crystal; space group; functional; formation energy [eV/atom]
RbNaZn2P2; P-3m1; HSE; -0.48
MnNi₅; No. 187; PET-OMat-S (machine-learned potential); 0.02
Ag₂CdSe₄; No. 88; r2SCAN+SOC; -0.12
Sn₄Zn₂S₃Se₃; No. 156; DFT-LDA; -0.37